α-cristobalite SiO₂(101) surface with 4.9 single silanol groups per nm², band of the symmetric C-H stretch of CH3 bonded to N (4 modes per cell) at the reacting site after the step O-Mo(NMe2)3* → O-MoH(NMe2)2* + MeN=CH2 (earlier: Mo(NMe2)4 binds at O-H and loses NMe2 as HNMe2), cell covering 1.6 square nanometres / GGA-PBEsol (remark: not checked against measurements; the product may have lower forms; rough, from few k-points) / infrared intensity (per cell, summed over both in-plane directions) 140 km/mol
β-phase Si₃N₄ (0001) surface with areal densities of 6.0 OH/nm² and 6.0 NH/nm², band of the N-H stretch of hydrogen-bonded NH bonded to two Si (one mode per cell) at the reacting site before the step O-H* + SiMe3(NMe2) → O-SiMe3* + HNMe2, cell covering 1.5 square nanometres / r2SCAN+rVV10 (remark: not checked against measurements) / infrared intensity (per cell, field normal to the surface) 10 km/mol
Si(100)-(2×1), with one H on each dimer atom, band of the Si-H stretch of SiH bonded to three Si (3 modes per cell) at the reacting site before the step Si-H* + Hf(NEt2)4 → Si-Hf(NEt2)3* + HNEt2, 1.2 nm² cell / GGA-PBEsol (remark: not checked against measurements; rough, from few k-points) / infrared intensity (per cell, summed over both in-plane directions) 56 km/mol